ωB97M-V//r²SCAN+rVV10 run on Ga(CH3)3* on clean GaP(110), non-dissociative adsorption, θ = 0.80 nm⁻² (remark: the same calculation in r2SCAN+rVV10 missed its lab check; at best metastable, as a reacted form is lower in r2SCAN+rVV10) finished: E_ad (negative values indicate attraction to the surface) = -1.08 eV
HSE06-D3(BJ)//r²SCAN+rVV10 run on otherwise H-covered Si(001)-2×1, reaction In(CH3)3(g) → In(CH3)2* + CH3* (dissociative adsorption) at the two atoms of one dimer (bare Si and bare Si), 2.36 nm² cell (remark: its k-points omit Γ, so the gap may be too wide) finished: calculated band gap of the thin slab before the reaction step (surface states included) = 1.56 eV, slab HOMO energy vs. vacuum before reaction = -5.34 eV, energy of the slab's lowest unoccupied state relative to the vacuum level before reaction = -3.78 eV, calculated post-reaction bandgap of the thin slab with surface states included and the products still adsorbed = 2.40 eV
hybrid DFT (HSE06) run on zinc-blende GaAs [F-43m], As on Ga's site next to interstitial H, charge 0, spin 1/2, about C3v symmetry, nucleus: As with 3 Ga at 2.43 Å, 4.06 Å from the atom with the most spin (remark: this charge is never the stable one; the isotropic part lacks core polarization; in a test radical the isotropic part was over 25% off the all-electron value) finished: ⁷⁵As isotropic hyperfine coupling constant a_iso = 116 MHz, axial component T of the As-75 hyperfine tensor (A∥ = a_iso + 2T) = 19.4 MHz
hybrid DFT (HSE06) run on low-density non-crystalline InGaZnO4 (mass density 4.75 g/cm³), O vacancy (charge +1; the missing O was bonded to 2 In and 1 Zn; nearest metals In at 2.1 Å, Zn at 2.4 Å, Zn at 2.8 Å, Zn at 3.7 Å and Ga at 4.0 Å) (remark: not checked against measurements; a learned potential made the glass) finished: excess energy over the mean of the next higher and next lower charge states (positive means never the ground state) = 0.14 eV
r²SCAN+rVV10 with HSE06 band edges + a hydrogenic model with r²SCAN's band mass run on t-tellurium, substitutional Bi atom, best-case growth conditions for incorporation, μ_Bi = -0.67 eV and μ_Te = 0 eV with the elemental standard states as zero (remark: an unsure finite-size correction; not checked against measurements) finished: ΔE_f(q = 0) with the Fermi energy at the VBM = 0.96 eV
r²SCAN-D4//ωB97X-D3(BJ) run on gas-phase dissociative ionization e⁻ + Sb(SiMe3)Cl2 → SbCl2⁺ + SiMe3 + 2 e⁻ (remark: not checked against measurements) finished: thermodynamic threshold energy at 0 K = 10.71 eV
rev-vdW-DF2 run on α-cristobalite SiO2(101) with a single-silanol density of 4.9 nm⁻², band of the twist of CH2 bonded to C and N (one mode per cell) at the reacting site before the step O-Hf(NEtMe)(OH)2* + H2O → O-Hf(OH)3* + HNEtMe (earlier: Hf(NEtMe)4 binds at O-H and loses NEtMe as HNEtMe, then H2O replaces the grafted group's NEtMe with OH, releasing HNEtMe (twice)), 1.6 nm² surface cell (remark: not checked against measurements) finished: infrared band strength per cell for out-of-plane polarisation = 2.7 km/mol
HSE06 on r²SCAN geometries run on amorphous In-Zn-O with In:Zn = 1:5, Zn atom (bonded to 4 O; 3.47 Å from the defect) at an O vacancy holding one H (charge +1; as H on metal; the missing O was bonded to 1 In and 3 Zn; nearest metals Zn at 2.1 Å, Zn at 2.2 Å, Zn at 2.4 Å, In at 2.4 Å and Zn at 3.1 Å) (remark: such values missed their lab check; a learned potential made the glass) finished: QCC C_Q for Zn-67 = -14.8 MHz
rev-vdW-DF2 run on bare GaN(10-10), ordered monolayer of the phosphonic acid C12H27O3P (R-PO(OH)2 → RPO3H* + H*, R = dodecyl, H* on a surface anion), 2.43 molecules per nm², 2 per cell (remark: this kind of calculation missed its lab check; protons moved, so the layer isn't quite the equation's product) finished: monolayer thickness (top atom of the uncoated surface to top atom of the molecules, excluding H) = 9.3 Å
r²SCAN+rVV10 run on antipolar orthorhombic (Pbca) HfO2 co-doped with 3.12 cat.% Sr and 6.25 cat.% Ta, fully relaxed, single Hf29Ta2SrO64 SQS (remark: not checked against measurements) finished: energy relative to the polar o-phase (Pca2_1) = -20.0 meV per formula unit
r²SCAN with a full core hole run on amorphous In-Ga-O with In:Ga = 1:2, O atom (of a hydroxyl; neighbours Ga at 1.92 Å (which has 5 O), In at 2.10 Å (5 O); H at 0.971 Å; 0.97 Å from the defect) at interstitial H (charge +1; as a hydroxyl; nearest metals Ga at 2.4 Å, In at 2.6 Å, Ga at 3.1 Å, Ga at 3.2 Å and In at 3.2 Å), 1 eV line broadening, absolute energy scale set by the measured peak of ZnO (remark: such values missed their lab check; a learned potential made the glass; includes a lasting rearrangement of the glass) finished: O K-edge XANES onset energy at σ = 0.25 Mb = 533.41 eV, O K-edge XAS centroid (528–548 eV) = 539.27 eV, energy of the sole O K-edge XANES peak = 536.8 eV
HSE06 on r²SCAN geometries run on amorphous In-Ga-Zn oxide (In:Ga:Zn = 3:2:1), Ga atom (bonded to 4 O; to 5 O without the defect; 3.04 Å from the defect) at interstitial H (charge +1; as a hydroxyl; nearest metals Ga at 2.3 Å, Zn at 2.5 Å, Ga at 2.7 Å, In at 2.7 Å and Ga at 3.0 Å) (remark: such values missed their lab check; a learned potential made the glass; the sign means little, as η is near 1) finished: ⁷¹Ga quadrupole coupling C_Q (eQV_zz/h) = -16.8 MHz
hybrid DFT (HSE06) run on MgO [Fm-3m], Sc on Mg's site next to a vacancy of O, in its lowest form at each charge (remark: not checked against measurements) finished: relaxation volume in charge state +1 with the Fermi level at the valence band maximum = 6.2 Å³, relaxation volume in charge state +1 with the Fermi level at the conduction band minimum = 16.5 Å³, (dE_f/dε_∥)_min over orientations, (001) biaxial strain, tension positive, q = +1, E_F = E_VBM = -92 meV/%, max. slope of formation energy vs. (001) biaxial tensile strain across orientational variants of the defect, q = +1, E_F = VBM = -79 meV/%, strain derivative of the defect formation energy for uniaxial stress along [110] (tensile strain positive), charge state +1, E_F at the VBM, minimum over defect orientations = -44 meV/%, maximum strain derivative of the defect formation energy over orientations, uniaxial tension along [110], charge state +1, Fermi level at the VBM = -38 meV/%
HSE06 on r²SCAN geometries run on a-InGaZnO (In:Ga:Zn = 10:1:1), Zn atom (bonded to 5 O at 2.00 to 2.07 Å), defect-free, melt-quenched sample 5 (remark: such values missed their lab check; a learned potential made the glass) finished: QCC C_Q for Zn-67 = 14.2 MHz
r²SCAN+rVV10 run on perovskite-type BaTiO3 in which yttrium replaces 2 of the barium atoms and aluminum replaces 2 of the titanium atoms in 8 formula units, 1 SQS cell, stress = 0 (remark: not checked against measurements) finished: energy measured from the phase-separated perovskites 0.75 BaTiO3 + 0.25 YAlO3 = 336.6 meV per formula unit
HSE06-D3(BJ)//r²SCAN+rVV10 run on CoCl2 (10-14) surface, reaction Co* + Cl* + H2O(g) → Co(OH)* + HCl(g) at a top Co atom (originally bonded to 5 Cl), 1.49 nm² supercell (remark: not checked against measurements) finished: ΔE of ligand uptake = 0.45 eV
r²SCAN on r²SCAN+rVV10 geometries run on surface-hydroxylated m-HfO2(001) (7.6 OH_br/nm²), surface Hf atom (bonded to 6 O, and to O of the adsorbate; 1.1 Å below the adsorbate-free surface's top heavy atom) beside intact adsorbed H2O2, adsorption density 0.95 nm⁻² finished: Bader atomic charge q(Hf) in the electronic ground state = 2.63 e, final-state Bader charge of Hf, including the core-hole charge = 2.78 e
G0W0@ωB97X-D3(BJ)//ωB97X-D3(BJ) run on gaseous InBr3(CO), name: tribromo(carbonyl)indium (remark: not checked against measurements) finished: binding energy of occupied level 2, counted from the highest, with levels of like energy grouped = 10.9 eV, binding energy of occupied level 3, counted from the highest, with levels of like energy grouped = 11.2 eV, binding energy of occupied level 4, counted from the highest, with levels of like energy grouped = 12.1 eV, binding energy of occupied level 5, counted from the highest, with levels of like energy grouped = 14.0 eV, binding energy of occupied level 6, counted from the highest, with levels of like energy grouped = 16.6 eV, binding energy of occupied level 7, counted from the highest, with levels of like energy grouped = 18.3 eV
HISS run on O_i near SiO2/4H-SiC on the polar (0001) and (0001̄) faces (model 3), 0.7 Å into the amorphous SiO2 from interface 1, the Si face, (0001), of 4H-SiC against SiO2, bonded to 1 C + 1 Si at charge +2, bonded to 2 Si at charge -2 (remark: one site in one model; a metastable level in HSE06; the same calculation in HSE06 missed its lab check) finished: thermodynamic transition level ε(+2/+1) relative to the 4H-SiC valence band maximum = 0.93 eV, thermodynamic transition level ε(+1/0) relative to the 4H-SiC valence band maximum = 0.58 eV
hybrid DFT (HSE06) run on HZO [Pc], Ti-C pair (Ti_Hf–C_O), polar orthorhombic phase, Hf and Zr in alternate (001) planes, charge +1, spin 1/2, on the O site with 2 Hf and 1 Zr at a mean 2.11 Å, about C1 symmetry, nucleus: O with 1 C at 1.38 Å, 1 Ti at 1.98 Å and 1 Zr at 2.27 Å, 1.38 Å from the atom with the most spin (remark: this charge is never the stable one) finished: isotropic hyperfine parameter a for ¹⁷O = -17.4 MHz, uniaxial hyperfine constant b of the oxygen-17 nucleus (A∥ = a + 2b) = -26.3 MHz, ¹⁷O quadrupole coupling constant = -5.79 MHz, asymmetry parameter of the electric-field-gradient (EFG) tensor = 0.34, N↑ − N↓ in the atom's Voronoi cell = 0.155 electrons, spin-up minus spin-down s occupation in the atom's PAW sphere = 0.003 electrons
ωB97M-V/SMD//B3LYP-D4 with no outer waters run on [WOF5(OH)]³⁻ dissolved in water, pentagonal bipyramidal, doublet finished: orbital energy of the HOMO = -5.699 eV, lowest unoccupied MO energy (orbital may be spatially diffuse) = 1.231 eV, gas-to-solution transfer energy (continuum solvent model) = -1889.3 kJ mol⁻¹, magnitude of the dipole moment with the center of mass as origin = 2.60 D
transition-state theory on r²SCAN+rVV10 run on glassy GeS2, reaction Ge-S + HBr → Ge-Br + H-S of one molecule with one Ge-S bond, attack at the Ge of one GeS4 unit, 2.21 Å bond taken as typical, leaving S shared by 2 Ge with a bridging angle of 98° (remark: not checked against measurements; a learned potential made the glass; leaves out any barrier to the bond's final parting; no tunnelling or back reaction) finished: log10 of the pre-exponential factor in s⁻¹ at 25 °C, including the zero-point contribution = 12.9, log10 of the rate constant in s⁻¹ from the pre-reaction complex at 400 °C = 7.6, log10 of the rate in s⁻¹, normalized per bond, at the equilibrium gas loading for 1 bar and 400 °C = -3.1, log10 of the pre-exponential factor in s⁻¹ at 400 °C, including the zero-point contribution = 12.8, log10 of the rate constant in s⁻¹ from the pre-reaction complex at 900 °C = 9.8, log10 of the rate in s⁻¹, normalized per bond, at the equilibrium gas loading for 1 bar and 900 °C = 0.7
r²SCAN+rVV10 run on glassy WO3, reaction W-O + H2S → W-SH + H-O of one molecule with one W-O bond, at one 1.7 Å bond picked for a low transition state, with the attacked W bonded to 4 O, and the leaving O to 1 W (remark: barely checked against measurements; a learned potential made the glass; other bonds change too; its cells are open ones, with large voids; probably about 0.2 eV too low, to judge by coupled cluster on molecules; the search is unsure in glasses with a metal; the attacked bond doesn't fully break) finished: barrier height ΔE‡ relative to the infinitely separated molecule and glass = -0.28 eV
r²SCAN ΔSCF run on a-InGaZnO (In:Ga:Zn = 1:3:6), Zn atom (with a share of the trapped electrons; neighbours O at 1.93, 2.04 and 2.06 Å; nearest metal Ga at 2.53 Å; 1.64 Å from the defect) at an O vacancy (charge 0; the missing O was bonded to 1 Ga and 3 Zn; nearest metals Ga at 1.6 Å, Zn at 1.6 Å, Zn at 2.1 Å, Zn at 2.4 Å and Ga at 3.4 Å) (remark: not checked against measurements; a learned potential made the glass) finished: Zn 2p BE shift vs. mean Zn BE of the defect-free film = 0.04 eV